{"formula": "zinc-blende GaP", "sg": "F-43m", "case": "Zn on Ga's site next to a vacancy of P, charge +1, spin 1/2, about C3v symmetry, nucleus: P with 4 Ga at 2.36 Å, 5.79 Å from the atom with the most spin, mean of 6 alike", "xc": "PBEsol on HSE06 geometries", "remark": "this charge is never the stable one; the isotropic part lacks core polarization; in a test radical the isotropic part was over 25% off the all-electron value", "isotropic ³¹P hyperfine coupling constant [MHz]": 18.5, "b(³¹P) (A∥ = a + 2b) [MHz]": 1.48}